Relaxed structures from a DFT study of these cases:
- an O vacancy with added 2 H near the interface of SiO2 on the polar faces of 4H-SiC
- an O vacancy near the interface of SiO2 on the polar faces of 4H-SiC

They can include metastable forms and reference structures, such as a clean host or a free molecule. Learned potentials proposed many of the starting structures, and made any amorphous part.

A periodic cell (C91H10O62Si120, charge +1, net moment 1 μB), relaxed in HSE06:
283
Lattice="11.0972 0 0 -0.4268 11.089 0 -0.8096 0.6209 25.9901" pbc="T T T"
C 4.072 4.65 0.523
C 3.185 7.652 0.632
C 7.97 1.081 0.732
C 4.922 1.663 0.71
C 0.989 5.325 0.73
C 6.168 6.884 0.714
C 8.286 9.064 0.693
C 10.859 0.14 0.782
C 1.894 2.406 0.789
C 10.028 3.078 0.795
C 7.042 3.914 0.788
C 9.204 6.095 0.795
C 0.197 8.312 0.813
C 5.32 9.846 0.786
C 2.324 10.582 0.781
Si 2.768 5.876 1.18
Si 3.627 2.925 1.278
Si 5.748 5.15 1.308
Si 7.87 7.345 1.344
Si 4.891 8.111 1.341
Si 7.046 10.357 1.276
Si 1.47 0.686 1.404
Si 6.603 2.202 1.368
Si 0.617 3.606 1.4
Si 8.75 4.346 1.389
Si -0.21 6.606 1.442
Si 1.908 8.838 1.356
Si 9.995 9.521 1.385
Si 4.04 11.061 1.388
Si 9.639 1.395 1.506
C 2.765 5.86 3.132
C 6.606 2.169 3.25
C 3.628 2.918 3.191
C 5.74 5.128 3.205
C 7.891 7.337 3.229
C 4.891 8.09 3.223
C 1.918 8.82 3.242
C 7.048 10.331 3.193
C 1.479 0.684 3.277
C 9.614 1.407 3.339
C 0.63 3.628 3.275
C 8.749 4.377 3.263
C -0.207 6.588 3.295
C 10.012 9.538 3.263
C 4.046 11.049 3.26
Si 2.351 4.145 3.835
Si 4.461 6.357 3.828
Si 6.606 8.587 3.834
Si 6.184 0.444 3.868
Si 3.196 1.193 3.871
Si 0.222 1.913 3.929
Si 8.311 2.651 3.894
Si 5.322 3.403 3.854
Si 10.457 4.861 3.897
Si 7.451 5.612 3.853
Si 1.511 7.086 3.856
Si 9.595 7.819 3.889
Si 3.619 9.319 3.875
Si 0.631 10.04 3.887
Si 8.739 10.767 3.901
C 2.356 4.136 5.743
C 7.455 5.605 5.745
C 4.467 6.352 5.731
C 6.604 8.574 5.734
C 6.183 0.425 5.758
C 3.197 1.181 5.77
C 0.214 1.906 5.802
C 8.31 2.642 5.774
C 5.326 3.389 5.751
C 10.456 4.858 5.775
C 1.508 7.082 5.752
C 9.599 7.816 5.771
C 3.621 9.312 5.767
C 0.635 10.038 5.78
C 8.738 10.764 5.781
Si 1.495 0.676 6.406
Si 9.592 1.403 6.384
Si 6.599 2.145 6.377
Si 3.626 2.901 6.391
Si 0.654 3.637 6.383
Si 8.741 4.37 6.371
Si 5.743 5.12 6.36
Si 2.777 5.852 6.385
Si -0.201 6.586 6.37
Si 7.879 7.335 6.358
Si 4.899 8.075 6.369
Si 1.922 8.806 6.391
Si 10.024 9.539 6.397
Si 7.029 10.285 6.393
Si 4.05 11.033 6.393
C 5.74 5.114 8.243
C -0.195 6.584 8.247
C 7.877 7.335 8.233
C 1.494 0.673 8.298
C 9.591 1.393 8.258
C 6.594 2.129 8.26
C 3.627 2.888 8.292
C 0.661 3.63 8.263
C 8.746 4.36 8.25
C 2.775 5.844 8.284
C 4.902 8.067 8.265
C 1.923 8.801 8.284
C 10.027 9.538 8.283
C 7.027 10.282 8.285
C 4.048 11.024 8.292
Si 10.055 3.108 8.844
Si 7.006 3.86 8.831
Si 9.179 6.117 8.819
Si 7.888 0.92 8.908
Si 4.897 1.654 8.94
Si 1.925 2.402 8.927
Si 4.049 4.609 8.918
Si 1.069 5.348 8.91
Si 6.18 6.832 8.881
Si 3.205 7.566 8.913
Si 0.214 8.301 8.897
Si 8.31 9.047 8.894
Si 5.321 9.786 8.918
Si 2.346 10.525 8.919
Si -0.649 11.268 8.904
C 10.069 3.09 10.707
C 6.999 3.843 10.682
C 9.181 6.116 10.668
C 7.892 0.919 10.818
C 1.923 2.401 10.843
C 4.053 4.6 10.83
C 1.069 5.335 10.824
C 6.182 6.823 10.775
C 3.209 7.559 10.819
C 0.212 8.289 10.789
C 8.309 9.04 10.788
C 5.32 9.78 10.824
C 2.341 10.521 10.815
C -0.652 11.27 10.801
C 4.894 1.646 10.873
Si 8.748 4.351 11.084
Si 1.485 0.668 11.413
Si 9.598 1.422 11.432
Si 6.621 2.159 11.442
Si 5.788 5.086 11.38
Si -0.24 6.554 11.392
Si 7.897 7.292 11.373
Si 4.919 8.05 11.449
Si 1.916 8.788 11.414
Si 10.027 9.533 11.379
Si 7.033 10.274 11.422
Si 3.617 2.891 11.508
Si 0.618 3.615 11.45
Si 2.782 5.836 11.453
Si 4.037 10.995 11.483
C 8.758 4.33 12.809
C 10.03 9.542 13.247
C 1.483 0.66 13.299
C 5.835 5.066 13.26
C -0.263 6.518 13.296
C 7.917 7.256 13.267
C 1.905 8.778 13.293
C 7.033 10.27 13.308
C 9.587 1.443 13.421
C 6.639 2.165 13.374
C 0.578 3.611 13.427
C 2.804 5.844 13.362
C 4.942 8.035 13.383
C 4.033 10.971 13.417
C 3.596 2.9 13.491
Si 10.204 4.788 13.844
Si 7.652 5.428 13.779
Si 9.61 7.796 13.827
Si 0.217 1.858 13.933
Si 8.362 2.878 13.864
Si 4.579 6.281 13.916
Si 1.442 7.056 13.901
Si 6.679 8.514 13.932
Si 0.629 10.004 13.867
Si 8.739 10.759 13.896
Si 6.192 0.418 13.959
Si 3.171 1.125 13.995
Si 5.373 3.401 13.958
Si 2.268 4.186 14.049
Si 3.595 9.193 14.017
C 8.733 4.399 15.127
H 1.293 7.131 15.352
O 4.83 6.135 15.547
O 9.549 7.934 15.455
O 0.671 10.116 15.524
O 8.759 10.518 15.528
O 6.11 0.424 15.58
O 2.907 0.977 15.64
O 5.573 3.611 15.584
O 7.001 8.566 15.562
O 3.434 8.903 15.635
O 0.39 1.553 15.73
O 1.994 4.471 15.665
Si 8.496 9.003 16.078
H 8.711 4.445 16.212
Si 1.133 11.455 16.291
H -0.33 1.719 16.433
Si 5.221 4.885 16.514
Si 6.267 0.759 17.134
Si 2.447 5.123 17.086
O 2.567 6.732 17.087
Si 3.266 8.198 17.095
O 7.554 1.742 17.278
O 3.907 4.508 17.378
O 8.763 8.989 17.636
O 4.959 1.542 17.686
O 6.279 5.244 17.675
O 10.085 1.723 17.845
O 4.734 8.139 17.77
O 6.087 10.451 17.912
O 1.082 11.302 17.89
O 2.318 9.101 18.031
O 1.534 4.609 18.321
Si 8.605 2.206 18.39
H -0.31 1.875 18.495
O 8.705 3.81 18.536
O 8.922 6.515 18.693
Si 5.656 9.094 18.693
Si 8.508 8.069 18.927
Si 1.463 10.076 19.008
Si 4.531 2.216 19.099
O 2.948 2.558 19.186
O 6.925 8.236 19.216
Si 5.859 5.03 19.267
O 5.428 3.489 19.468
Si 8.678 5.129 19.492
Si 1.886 3.687 19.621
H 4.821 5.957 19.709
O 8.207 1.456 19.761
O 4.812 9.523 19.983
O 0.469 3.013 20.098
O 7.205 5.234 20.146
O 9.463 8.666 20.06
O 4.902 1.114 20.198
O 2.451 10.592 20.22
Si -0.415 9.661 20.488
O 9.804 4.918 20.624
Si 4.014 10.739 20.662
O 2.467 4.544 20.881
Si -0.539 3.631 21.255
Si 8.461 1.317 21.352
O 8.761 10.977 21.613
O 9.466 2.546 21.695
O 1.139 6.613 21.74
O 0.062 8.988 21.91
O 7.076 1.322 22.194
Si 1.698 5.163 22.178
O 4.482 10.722 22.206
O 0.427 4.161 22.449
H 8.782 10.652 22.527
Si 0.323 7.619 22.711
Si 5.541 11.595 23.073
O 10.06 6.847 23.202
O 2.549 5.4 23.523
O 5.12 1.447 24.02
O 1.245 7.907 24.011
O 8.885 4.506 24.116
O 6.27 10.668 24.152
O 9.751 2.05 24.32
O 4.22 3.705 24.285
O 5.062 6.035 24.316
O 3.982 8.267 24.288
O 6.701 8.257 24.312
O 8.755 10.389 24.332
O 2.562 1.668 24.435
O 2.383 10.167 24.353
O 0.002 11.269 24.351
Si 9.646 5.928 24.472
Si 3.707 5.167 24.637
Si 4.029 2.234 24.846
Si 5.331 7.544 24.842
Si 2.479 8.611 24.776
Si 7.336 9.69 24.829
Si 1.495 11.362 24.935
Si 9.65 11.666 24.923
Si 8.812 3.163 25.06
O 7.455 2.185 25.347
O -0.057 5.699 25.305
O 8.606 6.809 25.355
H 1.014 3.037 25.685
H 6.256 4.514 25.685
H -0.628 8.885 25.708
H 4.473 10.487 25.683

A periodic cell (C91H10O62Si120), relaxed in HSE06:
283
Lattice="11.0972 0 0 -0.4268 11.089 0 -0.8096 0.6209 25.9901" pbc="T T T"
C 4.04 4.633 0.52
C 4.909 1.637 0.675
C 0.953 5.294 0.744
C 6.135 6.859 0.726
C 3.153 7.625 0.652
C 8.253 9.033 0.72
C 10.835 0.115 0.794
C 7.944 1.041 0.755
C 1.869 2.38 0.783
C 9.996 3.047 0.811
C 7.015 3.887 0.794
C 9.167 6.064 0.822
C 0.166 8.288 0.823
C 5.29 9.817 0.796
C 2.301 10.557 0.782
Si 2.735 5.85 1.189
Si 3.608 2.9 1.257
Si 5.718 5.125 1.31
Si 7.017 10.325 1.294
Si 1.445 0.661 1.403
Si 6.578 2.174 1.369
Si 0.59 3.575 1.408
Si 8.72 4.316 1.408
Si 7.837 7.319 1.362
Si 4.86 8.086 1.351
Si 1.878 8.817 1.365
Si 9.965 9.498 1.394
Si 4.017 11.041 1.38
Si 9.615 1.363 1.522
Si -0.242 6.582 1.451
C 2.74 5.84 3.137
C 3.608 2.898 3.178
C 5.716 5.108 3.207
C 7.865 7.317 3.243
C 4.867 8.072 3.23
C 1.894 8.803 3.247
C 7.023 10.311 3.206
C 1.458 0.666 3.277
C 6.583 2.149 3.251
C 0.608 3.606 3.28
C 8.724 4.354 3.276
C -0.232 6.569 3.301
C 9.988 9.519 3.272
C 4.024 11.034 3.255
C 9.591 1.386 3.351
Si 2.331 4.124 3.833
Si 4.438 6.339 3.832
Si 6.582 8.569 3.845
Si 6.161 0.427 3.872
Si 3.175 1.177 3.868
Si 0.201 1.893 3.934
Si 8.287 2.631 3.902
Si 5.299 3.385 3.854
Si 10.435 4.842 3.902
Si 7.427 5.593 3.862
Si 1.488 7.069 3.861
Si 9.572 7.801 3.897
Si 3.597 9.305 3.876
Si 0.608 10.024 3.891
Si 8.716 10.747 3.911
C 5.308 3.378 5.749
C 2.339 4.124 5.739
C 7.437 5.594 5.75
C 4.449 6.341 5.732
C 6.586 8.563 5.74
C 6.165 0.415 5.76
C 3.18 1.171 5.766
C 0.197 1.895 5.803
C 8.292 2.63 5.777
C 10.438 4.847 5.776
C 1.49 7.071 5.752
C 9.581 7.805 5.775
C 3.603 9.302 5.765
C 0.617 10.027 5.781
C 8.72 10.752 5.786
Si 1.479 0.666 6.408
Si 9.575 1.393 6.389
Si 6.581 2.136 6.381
Si 3.609 2.891 6.39
Si 0.637 3.627 6.384
Si 8.724 4.36 6.376
Si 5.725 5.109 6.362
Si 2.759 5.842 6.385
Si -0.219 6.576 6.373
Si 7.861 7.326 6.364
Si 4.881 8.065 6.372
Si 1.904 8.796 6.392
Si 10.007 9.529 6.402
Si 7.011 10.275 6.399
Si 4.033 11.025 6.394
C 8.733 4.357 8.249
C 5.728 5.111 8.241
C -0.209 6.581 8.245
C 7.865 7.332 8.235
C 1.482 0.67 8.293
C 9.579 1.39 8.257
C 6.582 2.126 8.259
C 3.615 2.885 8.284
C 0.647 3.628 8.258
C 2.761 5.841 8.278
C 4.889 8.063 8.263
C 1.909 8.797 8.278
C 10.014 9.535 8.282
C 7.016 10.28 8.285
C 4.037 11.021 8.285
Si 10.044 3.105 8.847
Si 6.995 3.857 8.832
Si 9.166 6.115 8.822
Si 7.877 0.918 8.914
Si 4.885 1.652 8.938
Si 1.913 2.401 8.923
Si 4.037 4.608 8.915
Si 1.056 5.346 8.91
Si 6.168 6.83 8.883
Si 3.192 7.565 8.912
Si 0.201 8.3 8.899
Si 8.299 9.046 8.901
Si 5.311 9.784 8.917
Si 2.335 10.522 8.913
Si -0.661 11.266 8.906
C 10.061 3.093 10.704
C 6.992 3.847 10.679
C 9.172 6.121 10.666
C 7.886 0.923 10.818
C 1.915 2.41 10.825
C 4.046 4.609 10.817
C 1.06 5.342 10.815
C 6.176 6.828 10.773
C 3.201 7.567 10.812
C 0.202 8.294 10.785
C 8.303 9.045 10.791
C 5.317 9.784 10.816
C 2.336 10.524 10.798
C -0.661 11.275 10.793
C 4.888 1.651 10.861
Si 8.741 4.354 11.085
Si 1.48 0.675 11.4
Si 9.595 1.427 11.447
Si 6.614 2.164 11.443
Si 5.781 5.092 11.379
Si 2.773 5.843 11.447
Si -0.248 6.56 11.392
Si 7.891 7.298 11.378
Si 4.913 8.057 11.447
Si 1.906 8.798 11.41
Si 10.023 9.542 11.387
Si 7.028 10.281 11.43
Si 3.61 2.902 11.493
Si 0.612 3.621 11.453
Si 4.032 10.999 11.47
C 8.752 4.338 12.807
C 1.488 0.678 13.254
C 5.832 5.079 13.255
C 2.798 5.859 13.349
C -0.27 6.53 13.29
C 7.915 7.267 13.269
C 1.895 8.795 13.281
C 10.031 9.557 13.252
C 7.032 10.281 13.315
C 9.595 1.454 13.418
C 6.634 2.177 13.37
C 0.576 3.625 13.403
C 4.94 8.049 13.375
C 4.037 10.981 13.387
C 3.595 2.922 13.45
Si 10.206 4.792 13.837
Si 7.651 5.435 13.78
Si 9.61 7.813 13.83
Si 3.175 1.147 13.945
Si 8.368 2.881 13.864
Si 5.363 3.413 13.946
Si 4.571 6.296 13.905
Si 1.437 7.072 13.888
Si 6.678 8.525 13.939
Si 0.635 10.045 13.872
Si 8.742 10.777 13.911
Si 6.184 0.431 13.958
Si 0.237 1.872 13.984
Si 2.259 4.196 14.032
Si 3.584 9.211 13.997
C 8.731 4.406 15.123
H 1.281 7.148 15.337
O 4.814 6.156 15.533
O 9.55 7.944 15.458
O 0.695 10.211 15.514
O 8.748 10.518 15.539
O 6.08 0.453 15.575
O 2.97 1.032 15.572
O 0.438 1.652 15.642
O 5.536 3.626 15.574
O 2.006 4.488 15.647
O 7.003 8.565 15.568
O 3.412 8.913 15.606
Si 8.498 9.007 16.096
Si 1.549 0.545 16.199
H 8.713 4.445 16.207
Si 5.205 4.908 16.502
Si 6.225 0.77 17.139
H 10.4 1.747 17.118
Si 2.427 5.138 17.078
O 2.508 6.752 17.067
Si 3.199 8.222 17.064
O 7.459 1.79 17.325
O 3.899 4.554 17.384
O 6.284 5.274 17.64
O 4.891 1.494 17.724
O 4.655 8.145 17.749
O 8.761 8.962 17.657
O 1.25 11.5 17.796
O 6.069 10.434 17.869
O 10.015 1.54 17.978
O 2.267 9.142 17.99
O 1.523 4.615 18.312
Si 8.607 2.171 18.395
O 8.729 3.795 18.497
Si 5.609 9.085 18.641
O 8.956 6.501 18.688
Si 8.436 8.021 18.917
Si 1.54 10.283 18.868
Si 4.55 2.234 19.129
O 6.835 8.143 19.108
Si 5.884 5.043 19.234
O 2.996 2.641 19.281
O 5.49 3.492 19.417
H 0.268 9.822 19.402
Si 8.702 5.095 19.464
Si 1.887 3.745 19.644
H 4.835 5.946 19.697
O 8.149 1.506 19.798
O 4.83 9.552 19.963
O 7.228 5.248 20.113
O 0.531 3.041 20.178
O 9.205 8.65 20.164
O 2.487 10.66 20.156
O 4.948 1.16 20.256
O 9.787 4.879 20.633
Si 4.038 10.769 20.65
O 2.421 4.71 20.862
Si 8.59 1.239 21.321
Si -0.514 3.625 21.281
O 9.049 10.981 21.442
Si 9.22 9.382 21.595
O 9.54 2.49 21.735
O 1.041 6.748 21.785
O 7.246 1.095 22.229
Si 1.645 5.286 22.169
O -0.422 9.003 22.23
O 4.502 10.695 22.202
H 8.114 8.83 22.374
O 0.412 4.246 22.476
Si 0.16 7.626 22.82
Si 5.575 11.556 23.072
O 9.965 6.719 23.233
O 2.526 5.517 23.508
O 5.161 1.54 23.898
O 8.796 4.441 24.141
O 1.124 7.912 24.091
O 4.083 3.699 24.247
O 9.738 2.027 24.346
O 5.058 5.992 24.338
O 3.914 8.184 24.3
O 6.651 8.244 24.335
O 6.165 10.651 24.26
O 2.577 1.595 24.407
O 2.361 10.117 24.359
O 8.698 10.38 24.389
O -0.023 11.238 24.369
Si 9.572 5.84 24.514
Si 3.656 5.178 24.621
Si 4.029 2.211 24.791
Si 2.422 8.566 24.797
Si 5.292 7.511 24.855
Si 7.289 9.679 24.857
Si 1.475 11.319 24.932
Si 9.619 11.633 24.929
Si 8.773 3.107 25.083
O -0.113 5.641 25.328
O 7.427 2.129 25.369
O 8.545 6.751 25.381
H 0.979 3.009 25.68
H 6.237 4.496 25.691
H -0.659 8.866 25.719
H 4.454 10.451 25.694
